Simulation summary

When substitutional zinc on the lanthanum site in A-La2O3 (charge +1, spin 1, about Cs symmetry, nucleus: La with 7 O at 2.34 to 2.77 Å, 2.76 Å from the atom with the most spin) is calculated with DD-PBE0 on HSE06 geometries (remark: a lower, rearranged state exists; the isotropic part lacks core polarization), the isotropic ¹³⁹La hyperfine coupling a is -10.6 MHz and the axial ¹³⁹La hyperfine coupling b (A∥ = a + 2b) is 0.85 MHz.